Formula	Space group	Theory	Remark	Result
tetragonal CsTiF4	P4/nmm, no. 129	r²SCAN+U	-	energy of formation -3.6 eV/atom
ZrAs2	Pnma	r²SCAN + SOC	The undoped crystal's own electrons and holes change the coefficient by 10 μV/K or more up to 10²⁰ per cm³ at 300 K, up to 10²¹ at 600 K and up to 10²¹ at 900 K, and the second set's often at heavier doping and lower temperature too. Those values, of which some even have their sign reversed, hang on the overlap, and on giving electrons and holes the same relaxation time. r2SCAN can close a real gap. HSE06 gives these bands no gap	undoped Seebeck coefficient (c, 300 K) -17 μV/K; undoped Seebeck coefficient (c, 600 K) -16 μV/K; undoped Seebeck coefficient (c, 900 K) -15 μV/K